Calculations on a C atom (in C4F5; bonded to 2 C and F) of reacted hexafluorobutadiene (split into C4F5 (on Si) and F (on Si)) on F-terminated Si(100)-(2×1) (one F per dimer atom) (coverage 0.85 per nm²) with r²SCAN ΔSCF on r²SCAN+rVV10 geometries (remark: not checked against measurements; other products may be lower) yield a C 1s core-level shift (CLS) vs. C bonded to 2 C and F in gas-phase C4F6 of -1.00 eV, an initial-state part of the C 1s shift (relative to C bonded to 2 C and F in gaseous C4F6) of 0.54 eV and a final-state (screening) part of the C 1s shift (relative to C bonded to 2 C and F in gaseous C4F6) of -1.54 eV.

Calculations on a C atom (bonded to 3 H and Si, and to Hf of the surface) of intact adsorbed SiMe3(NHSiMe3) on F-terminated monoclinic HfO2(001) (7.6 bridging F/nm²) (coverage 0.95 per nm²) with r²SCAN ΔSCF on r²SCAN+rVV10 geometries (remark: not checked against measurements; one of several forms of this termination; the surface is metastable, as it has a lower form) yield a core-level C 1s binding-energy shift (relative to C bonded to 3 H and Si in gaseous SiMe3(NHSiMe3)) of -0.03 eV, an initial-state part of the C 1s shift (relative to C bonded to 3 H and Si in gaseous SiMe3(NHSiMe3)) of 1.25 eV and a final-state (screening) part of the C 1s shift (relative to C bonded to 3 H and Si in gaseous SiMe3(NHSiMe3)) of -1.28 eV.

Calculations on a C atom (in C4H10N; bonded to 3 H and C; one of 3 alike) of the adsorbed product of the step SiH2(NHtBu)2 → SiH2(NHtBu)* + NHtBu* on bare TiN(100) (coverage 0.86 per nm²) with r²SCAN ΔSCF on r²SCAN+rVV10 geometries (remark: not checked against measurements; the program warned about the relaxation's electronic state; the product may have lower forms; the hole is probably overscreened in this small cell) yield a core-level C 1s binding-energy shift (relative to C bonded to 3 H and C in gaseous SiH2(NHtBu)2, after adding the adsorbate-free surface's work function) of -1.51 eV and a final-state (screening) part of the C 1s shift (relative to C bonded to 3 H and C in gaseous SiH2(NHtBu)2, after adding the adsorbate-free surface's work function) of -1.69 eV.

Calculations on a C atom (in a molecule with no bond to the surface; bonded to 3 H and N; one of 4 alike) of intact adsorbed Hf(NEtMe)4 on Si3N4(0001) (β phase, NH2: 6.0 nm⁻², NH: 6.0 nm⁻²) (coverage 0.67 per nm²) with r²SCAN ΔSCF on r²SCAN+rVV10 geometries (remark: not checked against measurements) yield a C 1s binding-energy shift relative to gas-phase Hf(NEtMe)4 (C bonded to 3 H and N), averaged over 4 atoms of this kind of -1.17 eV, a ΔBE_initial(C 1s) vs. C bonded to 3 H and N in gas-phase Hf(NEtMe)4, 4-atom mean of -0.26 eV and a C 1s CLS final-state contribution (ref. C bonded to 3 H and N, gaseous Hf(NEtMe)4, mean over 4 such atoms) of -0.91 eV.

Calculations on a C atom (bonded to H, 2 C and Co; one of 5 alike) of intact adsorbed CoCp(CO)2 on bare non-crystalline InGaZnO4 (coverage 0.86 per nm²) with r²SCAN ΔSCF on r²SCAN+rVV10 geometries (remark: not checked against measurements; one small patch, and a learned potential made the glass; a bond of the surface opens) yield a core-level C 1s binding-energy shift (relative to C bonded to H, 2 C and Co in gaseous CoCp(CO)2) of -0.03 eV and an initial-state part of the C 1s shift (relative to C bonded to H, 2 C and Co in gaseous CoCp(CO)2) of 1.04 eV.

With r²SCAN ΔSCF on r²SCAN+rVV10 geometries, we obtain for a C atom (in C2H5Zn; bonded to 2 H, C and Zn) of the adsorbed product of the step ZnEt2 → ZnEt* + Et* on clean Pt(111) surface (coverage 0.94 per nm²) (remark: not checked against measurements; the program warned about the relaxation's electronic state; the product may have lower forms) a core-level C 1s binding-energy shift (relative to C bonded to 2 H, C and Zn in gaseous ZnEt2, after adding the adsorbate-free surface's work function) of -0.99 eV, an initial-state part of the C 1s shift (relative to C bonded to 2 H, C and Zn in gaseous ZnEt2, after adding the adsorbate-free surface's work function) of 1.26 eV and a final-state (screening) part of the C 1s shift (relative to C bonded to 2 H, C and Zn in gaseous ZnEt2, after adding the adsorbate-free surface's work function) of -2.25 eV.

Calculations on a C atom (in a molecule with no bond to the surface; bonded to 3 H and C; one of 3 alike) of intact adsorbed dicobalt hexacarbonyl tert-butylacetylene on α-cristobalite SiO2 (101) with silanol number αOH = 4.9 nm⁻² (single silanols) (coverage 0.61 per nm²) with r²SCAN ΔSCF on r²SCAN+rVV10 geometries (remark: not checked against measurements) yield a core-level C 1s binding-energy shift (relative to C bonded to 3 H and C in gaseous CCTBA) of -0.64 eV, an initial-state part of the C 1s shift (relative to C bonded to 3 H and C in gaseous CCTBA) of -0.04 eV and a final-state (screening) part of the C 1s shift (relative to C bonded to 3 H and C in gaseous CCTBA) of -0.60 eV.

With RPBE ΔSCF on r²SCAN+rVV10 geometries, we obtain for a C atom (bonded to 3 H and N; one of 4 alike) of intact adsorbed W(NtBu)2(NMe2)2 on clean Mo(110) surface (coverage 0.65 per nm²) (remark: not checked against measurements; partly dissociated, with a bond stretched by over 18%; at best metastable, as a reacted form is lower) a core-level C 1s binding-energy shift (relative to C bonded to 3 H and N in gaseous W(NtBu)2(NMe2)2, after adding the adsorbate-free surface's work function) of -1.10 eV.

Calculations on a C atom (bonded to 3 H and O; C-O 1.40 Å) of intact adsorbed Al(OMe)3 on bare Cu(111) (coverage 1.14 per nm²) with PBEsol ΔSCF on r²SCAN+rVV10 geometries (remark: not checked against measurements) yield a core-level C 1s binding-energy shift (relative to C bonded to 3 H and O in gaseous Al(OMe)3, after adding the adsorbate-free surface's work function) of -1.60 eV.

With RPBE ΔSCF on r²SCAN+rVV10 geometries, we obtain for a C atom (bonded to 2 C and 2 Co) of intact adsorbed dicobalt hexacarbonyl tert-butylacetylene on structurally distorted (100)-oriented cubic TaN with a bare surface (coverage 0.65 per nm²) (remark: not checked against measurements; the thin slab distorts; the surface is metastable, as it has a lower form; a lower magnetic state wasn't used; partly dissociated, with a bond stretched by over 18%; the slab is probably too thin, so it may be 0.4 eV off) a core-level C 1s binding-energy shift (relative to C bonded to 2 C and 2 Co in gaseous CCTBA, after adding the adsorbate-free surface's work function) of -3.38 eV.

With RPBE ΔSCF on r²SCAN+rVV10 geometries, we obtain for a C atom (in C8H13Pt; bonded to H and 2 C, and to 3 Ta of the surface) of reacted Pt(MeCp)Me3 (split into C8H13Pt (on Ta) and CH3 (on Ta)) on clean Ta(110) surface (coverage 0.81 per nm²) (remark: not checked against measurements; other products may be lower) a core-level C 1s binding-energy shift (relative to C bonded to H, 2 C and Pt in gaseous Pt(MeCp)Me3, a mean over 2 such atoms, after adding the adsorbate-free surface's work function) of -1.26 eV.

With PBEsol ΔSCF on r²SCAN+rVV10 geometries, we obtain for a C atom (in C3H9Si; bonded to 3 H and Si; one of 2 alike) of reacted SiMe3(OMe) (split into C3H9Si (on Si and Ti) and CH3O (on Ti)) on pristine C54 TiSi2(001) (coverage 0.64 per nm²) (remark: not checked against measurements; the thin slab distorts; the surface is metastable, as it has a lower form; other products may be lower) a core-level C 1s binding-energy shift (relative to C bonded to 3 H and Si in gaseous SiMe3(OMe), after adding the adsorbate-free surface's work function) of -1.78 eV.

Calculations on a C atom (bonded to H, 2 C and Mg; one of 3 alike) of intact adsorbed MgCp2 on hydroxylated α-Al2O3(0001) (15.3 bridging OH/nm²) (coverage 0.73 per nm²) with HSE06 ΔSCF on r²SCAN+rVV10 geometries (remark: not checked against measurements; partly dissociated, with a bond stretched by over 18%) yield a ΔEB(C 1s) relative to C bound to H, 2 C and Mg in the free Mg(C5H5)2 molecule of -3.21 eV.

With RPBE ΔSCF on r²SCAN+rVV10 geometries, we obtain for a C atom (bonded to 3 H and C; one of 3 alike) of intact adsorbed dicobalt hexacarbonyl tert-butylacetylene on bare Ru(0001) (coverage 0.63 per nm²) (remark: not checked against measurements; partly dissociated, with a bond stretched by over 18%; a charge-transfer final state, so the main line may lie higher) a core-level C 1s binding-energy shift (relative to C bonded to 3 H and C in gaseous CCTBA, after adding the adsorbate-free surface's work function) of -1.52 eV.

Calculations on a C atom (bonded to 3 H and C; C-C 1.52 Å) of intact adsorbed SiH3(NiPr2) on bare, unpassivated (10-10) GaN (coverage 1.01 per nm²) with HSE06 ΔSCF on r²SCAN+rVV10 geometries (remark: not checked against measurements; at best metastable, as a reacted form is lower) yield a C 1s core-electron binding energy shift (ΔCEBE) relative to C bound to 3 H and C in an isolated SiH3(NiPr2) molecule of -0.29 eV.

With PBEsol ΔSCF on r²SCAN+rVV10 geometries, we obtain for a C atom (bonded to 3 H and Si; one of 2 alike) of intact adsorbed SiMe2(NMe2)2 on bare hexagonal La2O3(0001) surface (coverage 0.83 per nm²) (remark: not checked against measurements; a little less sure, as it converged slowly) a carbon 1s core-level shift (CLS) vs. the C atom with 3 H and one Si as nearest neighbours in the free SiMe2(NMe2)2 molecule of -1.41 eV.